When monoclinic Ca2Au3Zn (#8) is calculated with DFT (r2SCAN), the absorption cross section per particle volume (C_abs/V) for a small sphere immersed in water, 400 to 700 nm is 23 μm²/μm³ and the absorption cross section per particle volume (C_abs/V) for a small sphere immersed in water, 700 to 1350 nm is 8.1 μm²/μm³.
When monoclinic Sr2Rh2Sb (#15) is calculated with DFT (r2SCAN), the absorption cross section per particle volume (C_abs/V) for a small sphere immersed in water, 400 to 700 nm is 21 μm²/μm³ and the absorption cross section per particle volume (C_abs/V) for a small sphere immersed in water, 700 to 1350 nm is 4.6 μm²/μm³.
When Y2Pd2Sn (P4/mbm) is calculated with DFT (r2SCAN), the absorption cross section per particle volume (C_abs/V) for a small sphere immersed in water, 400 to 700 nm is 16 μm²/μm³ and the absorption cross section per particle volume (C_abs/V) for a small sphere immersed in water, 700 to 1350 nm is 6.6 μm²/μm³.
We ran DFT (r2SCAN) on SrInSn2 (P4/mmm) and found that its absorption cross section per particle volume (C_abs/V) for a small sphere immersed in water, 400 to 700 nm is 13 μm²/μm³ and its absorption cross section per particle volume (C_abs/V) for a small sphere immersed in water, 700 to 1350 nm is 2.6 μm²/μm³.
We ran DFT (r2SCAN) on tetragonal Zr3Ag2Zn (#123) and found that its absorption cross section per particle volume (C_abs/V) for a small sphere immersed in water, 400 to 700 nm is 20 μm²/μm³ and its absorption cross section per particle volume (C_abs/V) for a small sphere immersed in water, 700 to 1350 nm is 5.2 μm²/μm³.
We ran DFT (r2SCAN) on orthorhombic YZr2 (#63) and found that its absorption cross section per particle volume (C_abs/V) for a small sphere immersed in water, 400 to 700 nm is 13 μm²/μm³ and its absorption cross section per particle volume (C_abs/V) for a small sphere immersed in water, 700 to 1350 nm is 4.3 μm²/μm³.
We ran DFT (r2SCAN) on tetragonal Cu5S4 (#121) and found that its absorption cross section per particle volume (C_abs/V) for a small sphere immersed in water, 400 to 700 nm is 31 μm²/μm³ and its absorption cross section per particle volume (C_abs/V) for a small sphere immersed in water, 700 to 1350 nm is 22 μm²/μm³.
We ran DFT (r2SCAN) on cubic ScMgAuIn (#216) and found that its absorption cross section per particle volume (C_abs/V) for a small sphere immersed in water, 400 to 700 nm is 15 μm²/μm³ and its absorption cross section per particle volume (C_abs/V) for a small sphere immersed in water, 700 to 1350 nm is 7.0 μm²/μm³.
When monoclinic Y2CO (#15) is calculated with DFT (r2SCAN), the absorption cross section per particle volume (C_abs/V) for a small sphere immersed in water, 400 to 700 nm is 14 μm²/μm³ and the absorption cross section per particle volume (C_abs/V) for a small sphere immersed in water, 700 to 1350 nm is 6.9 μm²/μm³.
When ErRuGa3 (Pm-3m) is calculated with DFT (r2SCAN), the absorption cross section per particle volume (C_abs/V) for a small sphere immersed in water, 400 to 700 nm is 13 μm²/μm³ and the absorption cross section per particle volume (C_abs/V) for a small sphere immersed in water, 700 to 1350 nm is 4.7 μm²/μm³.
When orthorhombic Y3Rh2Zn9 (#71) is calculated with DFT (r2SCAN), the absorption cross section per particle volume (C_abs/V) for a small sphere immersed in water, 400 to 700 nm is 23 μm²/μm³ and the absorption cross section per particle volume (C_abs/V) for a small sphere immersed in water, 700 to 1350 nm is 4.0 μm²/μm³.
When trigonal Ti4Ga2CN (#164) is calculated with DFT (r2SCAN), the absorption cross section per particle volume (C_abs/V) for a small sphere immersed in water, 400 to 700 nm is 14 μm²/μm³ and the absorption cross section per particle volume (C_abs/V) for a small sphere immersed in water, 700 to 1350 nm is 4.9 μm²/μm³.